DFT results

Ba8LuCr7F40 [No. 1] by r2SCAN+U → modulus of rigidity 22 GPa, modulus of elasticity 56 GPa
Pt2Sn3 [No. 194] by r2SCAN meta-GGA → modulus of rigidity 35 GPa, modulus of elasticity 97 GPa
glaserite-type tripotassium sodium diselenate by r2SCAN+rVV10 → modulus of rigidity 23 GPa, modulus of elasticity 58 GPa
Cu2MnSiSe4 [No. 31] by r2SCAN+rVV10 → modulus of rigidity 24 GPa, modulus of elasticity 65 GPa
CuBe4Cd3Sn8P16 [No. 82] by r2SCAN meta-GGA → modulus of rigidity 37 GPa, modulus of elasticity 95 GPa
huntite-type ytterbium aluminum borate by r2SCAN meta-GGA → modulus of rigidity 83 GPa, modulus of elasticity 218 GPa
ZnAlON [No. 26] by r2SCAN+rVV10 → modulus of rigidity 79 GPa, modulus of elasticity 205 GPa
Cu2ZnSiSe3S [Cm] by r2SCAN meta-GGA → modulus of rigidity 33 GPa, modulus of elasticity 86 GPa
EuIn2 [No. 194] by r2SCAN meta-GGA → modulus of rigidity 35 GPa, modulus of elasticity 82 GPa
monoclinic Cu2SiS3 by r2SCAN meta-GGA → modulus of rigidity 39 GPa, modulus of elasticity 103 GPa
orthorhombic perovskite strontium zirconate [No. 62] by r2SCAN meta-GGA → modulus of rigidity 90 GPa, modulus of elasticity 227 GPa [measured: Young's modulus = 170 GPa (perovskite)]
erbium titanate pyrochlore by r2SCAN meta-GGA → modulus of rigidity 114 GPa, modulus of elasticity 290 GPa
CaMn5I12 [No. 12] by r2SCAN+U+rVV10 → modulus of rigidity 10 GPa, modulus of elasticity 25 GPa
Rh2CuZn3 [No. 65] by r2SCAN+rVV10 → modulus of rigidity 76 GPa, modulus of elasticity 199 GPa
Mg2Ni3Si Laves phase by r2SCAN meta-GGA → modulus of rigidity 83 GPa, modulus of elasticity 208 GPa
Bi7NbAs8S24 [No. 1] by r2SCAN+rVV10 → modulus of rigidity 18 GPa, modulus of elasticity 47 GPa
Ag2HgSiTeSe3 [No. 8] by r2SCAN+rVV10 → modulus of rigidity 13 GPa, modulus of elasticity 34 GPa
Ba11In6O3 [I4/mcm] by r2SCAN meta-GGA → modulus of rigidity 20 GPa, modulus of elasticity 49 GPa
Rb2Pb2O3 [No. 199] by r2SCAN meta-GGA → modulus of rigidity 12 GPa, modulus of elasticity 32 GPa
LaPd6Si4 [No. 187] by DFT-LDA → modulus of rigidity 58 GPa, modulus of elasticity 158 GPa
TmNb2Al4 [No. 139] by r2SCAN+rVV10 → modulus of rigidity 84 GPa, modulus of elasticity 205 GPa
La3Pd4Ge4 [No. 71] by r2SCAN meta-GGA → modulus of rigidity 32 GPa, modulus of elasticity 86 GPa
NaMgN [No. 129] by r2SCAN meta-GGA → modulus of rigidity 31 GPa, modulus of elasticity 82 GPa
FeSiB [No. 58] by r2SCAN meta-GGA → modulus of rigidity 101 GPa, modulus of elasticity 248 GPa